DFT results

## α-cristobalite SiO2(101) with 4.9 single silanols per nm², band of the O-H stretch of weakly hydrogen-bonded OH bonded to Si (the higher in wavenumber of 2 such; one mode per cell) at the reacting site after the step O-SiMe3* + ZnEt2 → O-ZnEt* + SiMe3Et (earlier: SiMe3(NMe2) binds at O-H and loses NMe2 as HNMe2), 1.6 nm² cell
GGA-PBEsol results
remark: not checked against measurements; the product may have lower forms
IIR per cell (E ⊥ surface): 120 km/mol